Simulation summary

DFT (r2SCAN) gives RbSm3F10 (#225) a mean on-site force constant Φ_ii of Rb of 33 N/m, a mean on-site force constant Φ_ii of Sm of 279 N/m and a mean on-site force constant Φ_ii of F of 97 N/m.

r2SCAN+U gives Ca2TaWO6 (#146) a mean on-site force constant Φ_ii of Ca of 110 N/m, a mean on-site force constant Φ_ii of Ta of 508 N/m, a mean on-site force constant Φ_ii of W of 403 N/m and a mean on-site force constant Φ_ii of O of 204 N/m.

DFT (r2SCAN) predicts that SrRh2B2 (#70) has a mean on-site force constant Φ_ii of Sr of 90 N/m, a mean on-site force constant Φ_ii of Rh of 252 N/m and a mean on-site force constant Φ_ii of B of 163 N/m.

DFT (r2SCAN) predicts that LiYSeS (#160) has a mean on-site force constant Φ_ii of Li of 15 N/m, a mean on-site force constant Φ_ii of Y of 137 N/m, a mean on-site force constant Φ_ii of Se of 97 N/m and a mean on-site force constant Φ_ii of S of 95 N/m.

r2SCAN+U gives Sr3MnTiO7 (#107) a mean on-site force constant Φ_ii of Sr of 122 N/m, a mean on-site force constant Φ_ii of Mn of 349 N/m, a mean on-site force constant Φ_ii of Ti of 343 N/m and a mean on-site force constant Φ_ii of O of 168 N/m.

r2SCAN+rVV10 gives ZnSnSbP (I212121) a mean on-site force constant Φ_ii of Zn of 97 N/m, a mean on-site force constant Φ_ii of Sn of 158 N/m, a mean on-site force constant Φ_ii of Sb of 149 N/m and a mean on-site force constant Φ_ii of P of 146 N/m.

DFT (r2SCAN) gives MgCrSe2 (#123) a mean on-site force constant Φ_ii of Mg of 69 N/m, a mean on-site force constant Φ_ii of Cr of 78 N/m and a mean on-site force constant Φ_ii of Se of 88 N/m.

DFT (r2SCAN) gives Heusler Fe2TiSn (#225) a mean on-site force constant Φ_ii of Fe of 137 N/m, a mean on-site force constant Φ_ii of Ti of 133 N/m and a mean on-site force constant Φ_ii of Sn of 189 N/m.

DFT (r2SCAN) predicts that CaTe2O5 (#14) has a mean on-site force constant Φ_ii of Ca of 127 N/m, a mean on-site force constant Φ_ii of Te of 460 N/m and a mean on-site force constant Φ_ii of O of 207 N/m.

DFT (r2SCAN) gives CuInW2O8 (#15) a mean on-site force constant Φ_ii of Cu of 67 N/m, a mean on-site force constant Φ_ii of In of 239 N/m, a mean on-site force constant Φ_ii of W of 701 N/m and a mean on-site force constant Φ_ii of O of 245 N/m.

r2SCAN+rVV10 predicts that Pd(SO4)2 (C2/m) has a mean on-site force constant Φ_ii of Pd of 596 N/m, a mean on-site force constant Φ_ii of S of 1089 N/m and a mean on-site force constant Φ_ii of O of 359 N/m.

r2SCAN+rVV10 predicts that BaS2 (#15) has a mean on-site force constant Φ_ii of Ba of 77 N/m and a mean on-site force constant Φ_ii of S of 110 N/m.

r2SCAN+U gives Mg2FeF6 (#136) a mean on-site force constant Φ_ii of Mg of 192 N/m, a mean on-site force constant Φ_ii of Fe of 202 N/m and a mean on-site force constant Φ_ii of F of 121 N/m.

r2SCAN+rVV10 predicts that BaCuInSe3 (#63) has a mean on-site force constant Φ_ii of Ba of 61 N/m, a mean on-site force constant Φ_ii of Cu of 54 N/m, a mean on-site force constant Φ_ii of In of 84 N/m and a mean on-site force constant Φ_ii of Se of 84 N/m.

r2SCAN+U gives perovskite RbMnF3 a mean on-site force constant Φ_ii of Rb of 42 N/m, a mean on-site force constant Φ_ii of Mn of 167 N/m and a mean on-site force constant Φ_ii of F of 73 N/m.

DFT (r2SCAN) gives 15R-ZnS (R3m) a mean on-site force constant Φ_ii of Zn of 112 N/m and a mean on-site force constant Φ_ii of S of 157 N/m.

DFT (r2SCAN) gives Y3Al5S12 (Ia-3d) a mean on-site force constant Φ_ii of Y of 106 N/m, a mean on-site force constant Φ_ii of Al of 181 N/m and a mean on-site force constant Φ_ii of S of 141 N/m.

DFT (r2SCAN) gives ScB2C2 (#55) a mean on-site force constant Φ_ii of Sc of 169 N/m, a mean on-site force constant Φ_ii of B of 402 N/m and a mean on-site force constant Φ_ii of C of 443 N/m.

DFT (r2SCAN) predicts that PbCuAsO4 (#2) has a mean on-site force constant Φ_ii of Pb of 100 N/m, a mean on-site force constant Φ_ii of Cu of 179 N/m, a mean on-site force constant Φ_ii of As of 732 N/m and a mean on-site force constant Φ_ii of O of 248 N/m.

DFT (r2SCAN) predicts that Gd2Si2O7 (#92) has a mean on-site force constant Φ_ii of Gd of 245 N/m, a mean on-site force constant Φ_ii of Si of 696 N/m and a mean on-site force constant Φ_ii of O of 290 N/m.

DFT (r2SCAN) gives HfNi2Si2 (#139) a mean on-site force constant Φ_ii of Hf of 123 N/m, a mean on-site force constant Φ_ii of Ni of 176 N/m and a mean on-site force constant Φ_ii of Si of 236 N/m.

DFT (r2SCAN) gives BaBi2Mo4O16 (#15) a mean on-site force constant Φ_ii of Ba of 72 N/m, a mean on-site force constant Φ_ii of Bi of 140 N/m, a mean on-site force constant Φ_ii of Mo of 890 N/m and a mean on-site force constant Φ_ii of O of 236 N/m.

r2SCAN+rVV10 predicts that Ag2CdSiTe2Se2 (#5) has a mean on-site force constant Φ_ii of Ag of 53 N/m, a mean on-site force constant Φ_ii of Cd of 71 N/m, a mean on-site force constant Φ_ii of Si of 198 N/m, a mean on-site force constant Φ_ii of Te of 119 N/m and a mean on-site force constant Φ_ii of Se of 128 N/m.

DFT (r2SCAN) gives bcc Na a mean on-site force constant Φ_ii of Na of 12 N/m.